Simulation summary

r²SCAN+rVV10 gives Sc(NH₃)Br₃ in P1̄ an incompressibility of 14 GPa. HSE06 predicts that barium hexafluorohafnate (BaHfF₆) in Cmme has a theoretical lowest direct bandgap of 9.58 eV, a theoretical Eg (with SOC) of 9.44 eV and a theoretical lowest direct energy gap with spin–orbit effects of 9.51 eV. r²SCAN+rVV10 predicts that C₁₈H₂₀B₂F₆MnN₁₂Sb in P1̄ has an electron effective mass m* of 7.10 m0. r2SCAN gives BaCaGaGe in Amm2 a formation energy of -0.6 eV/atom. r2SCAN gives Cu₅S₄ in I4̄2m an incompressibility of 90 GPa. r2SCAN predicts that Sr₃Zn₃Ge₂ in Cmcm has a V/N of 26 Å3/atom. r2SCAN gives Sc₃Cu₄Si₄ in Immm a V/N of 15 Å3/atom. r2SCAN predicts that Hf5In2Al in I4/mmm has a closest Hf–Al contact distance of 3.05 Å, a shortest Hf–Hf bond length of 3.05 Å and a shortest In–In bond length of 3.05 Å. r2SCAN gives La₃Pt₅ in C2/m a formation energy of -1.1 eV/atom. r2SCAN predicts that YNi₉Zn₂ in R3̄m has a magnetic moment per atom of 0.3 μB/atom. r²SCAN+rVV10 predicts that LiGeBr₃ in R3c has a valence-band separation Ev1 − Ev2 of 0.66 eV. r2SCAN gives RhIrCu in P4/nmm a shortest Cu–Cu bond length of 2.47 Å, a closest Rh–Cu contact distance of 2.61 Å and a closest Rh–Ir contact distance of 2.68 Å. r2SCAN gives YCuIn in Pmma an optical reflectivity R at 450 nm of 51 %, an optical reflectivity R at 550 nm of 53 %, an optical reflectivity R at 633 nm of 57 % and an optical reflectivity R at 650 nm of 57 %. r²SCAN+rVV10 gives LiPaI₄ in C2/m a closest Li–I contact distance of 2.96 Å and a closest Pa–I contact distance of 3.08 Å. r²SCAN+rVV10 predicts that CeSbOS2 in P21/m has a mean net atomic charge of Ce from Bader analysis of 2.12 e, a mean net atomic charge of Sb from Bader analysis of 1.15 e, a mean net atomic charge of O from Bader analysis of -1.29 e and a mean net atomic charge of S from Bader analysis of -0.99 e. r²SCAN+rVV10 predicts that TlErTe2 in R-3m has an average QTAIM atomic volume of Tl of 31.7 Å3, an average QTAIM atomic volume of Er of 17.1 Å3 and an average QTAIM atomic volume of Te of 42.5 Å3. r²SCAN+rVV10 predicts that PtInTe₄ in C2/m has an elastic stiffness C46 of -3.6 GPa. r²SCAN+U gives MnTaNbO₆ in P2₁2₁2 a VB effective density of states at room temperature of 7.5e+20 cm⁻³, an energy separation to the next valence band of the same spin of 0.00 eV and an energy distance to the opposite-spin VBM of 0.07 eV. r2SCAN predicts that Ba₂Zn₃Al in Cm has an elastic stiffness C46 of 7.2 GPa. r2SCAN gives Zr₄PdGa in I422 a (ρλ)_max (worst transport axis) of 25.1 ×10⁻¹⁶ Ω m². r2SCAN predicts that Hf2Pt2GaSb in I-42d has an elastic stiffness C11 of 224 GPa, an elastic stiffness C12 of 119 GPa, an elastic stiffness C13 of 118 GPa, an elastic stiffness C33 of 222 GPa, an elastic stiffness C44 of 79.8 GPa and an elastic stiffness C66 of 79.6 GPa. r²SCAN+rVV10 predicts that Ba₂NBr in R3m has an electron effective mass for density of states calculations of 1.6 m0, a conduction band effective density of states Nc at room temperature of 5.1e+19 cm⁻³, an E_CB2 − E_CB1 of 1.77 eV, an effective mass of a hole (m*h) of 5.9 m0, a mh* (DOS) of 19 m0 and a VB effective density of states at room temperature of 2.1e+21 cm⁻³. r²SCAN+rVV10 gives Sr2Pd4AgBi3 in P-4m2 an imaginary dielectric function ε2 (interband only) at 3 eV of 8.2 and an imaginary dielectric function ε2 (interband only) at 5 eV of 6.4. r2SCAN predicts that Y₃AgGa₁₂ in P4/mmm has an electric field gradient Vzz at Ag of 0.99 ×10²¹ V/m² and a (Vxx − Vyy)/Vzz at the Ag site of 0.00. r²SCAN+rVV10 predicts that RbTlThBr₆ in P3̄1c has a V/N of 41 Å3/atom. r²SCAN+U gives Mg₃₀CoAlO₃₂ in P4/mmm a mean net atomic charge of Mg from Bader analysis of 1.74 e, a mean net atomic charge of Co from Bader analysis of 0.68 e, a mean net atomic charge of Al from Bader analysis of 2.57 e and a mean net atomic charge of O from Bader analysis of -1.74 e. r2SCAN gives AgCuPdF6 in P42nm a formation energy of -1.5 eV/atom. r2SCAN predicts that YPt₆Cu in P4/mmm has a mean net atomic charge of Y from Bader analysis of 1.80 e, a mean net atomic charge of Pt from Bader analysis of -0.38 e and a mean net atomic charge of Cu from Bader analysis of 0.49 e. r²SCAN+rVV10 predicts that C₉H₁₆O₄ in P1̄ has an incompressibility of 15 GPa. r2SCAN gives Y4Ir3Au in P4/mmm a formation energy of -0.9 eV/atom. r2SCAN gives TmAu₃Al₇ in R3̄c a number of 5d electrons per thulium atom in filled states of 2.2, a mean energy of the filled thulium 5d states measured from the Fermi level of -2.58 eV, a number of 5d electrons per gold atom in filled states of 9.5, a mean energy of the filled gold 5d states measured from the Fermi level of -6.21 eV, a number of 3p electrons per aluminum atom in filled states of 2.3 and a mean energy of the filled aluminum 3p states measured from the Fermi level of -3.91 eV. r2SCAN predicts that CaLaPt₄Sn₂ in P6̄m2 has an imaginary dielectric function ε2 (interband only) at 0.5 eV of 72, an imaginary dielectric function ε2 (interband only) at 0.75 eV of 34, an imaginary dielectric function ε2 (interband only) at 1 eV of 26, an imaginary dielectric function ε2 (interband only) at 1.25 eV of 16, an imaginary dielectric function ε2 (interband only) at 1.5 eV of 11 and an imaginary dielectric function ε2 (interband only) at 2 eV of 9.4.